Computed values

We ran ωB97X-D3(BJ) on the transition state of the gas-phase abstraction TaH3Cp2 + CH3 → TaH2Cp2 + CH4 (reaction path with spin multiplicity 2) and found that its d(Ta–H) of the breaking bond is 1.78 Å, its Ta-H Mayer bond order (breaking bond) is 0.79, its forming C–H bond length is 1.96 Å and its Mayer bond index for the forming C-H bond is 0.10.

When the gas-phase ligand-exchange reaction TaH<sub>3</sub>Cl<sub>2</sub> + AlH<sub>3</sub> → TaH<sub>4</sub>Cl + AlH<sub>2</sub>Cl is calculated with ωB97X-D3(BJ), the Ta-H distance (new bond, first product) is 1.76 Å, the Mayer bond order (MBO) of the newly formed Ta–H bond in the first product is 0.97, the Hirshfeld atomic charge of tantalum in product 1 is 0.59 e, the Al-Cl distance (new bond, second product) is 2.10 Å, the MBO(Al–Cl) for the new bond in the second product is 1.18 and the Hirshfeld partial charge q(Al) in the second product is 0.52 e.

When the gas-phase ligand-exchange reaction TaH<sub>2</sub>(CH<sub>3</sub>O)<sub>3</sub> + SiH<sub>4</sub> → TaH<sub>3</sub>(CH<sub>3</sub>O)<sub>2</sub> + SiH<sub>3</sub>OCH<sub>3</sub> is calculated with ωB97X-D3(BJ), the Ta-H distance (new bond, first product) is 1.77 Å, the Mayer bond order (MBO) of the newly formed Ta–H bond in the first product is 0.97, the Hirshfeld atomic charge of tantalum in product 1 is 0.59 e, the Si-O distance (new bond, second product) is 1.65 Å, the MBO(Si–O) for the new bond in the second product is 1.13 and the Hirshfeld partial charge q(Si) in the second product is 0.38 e.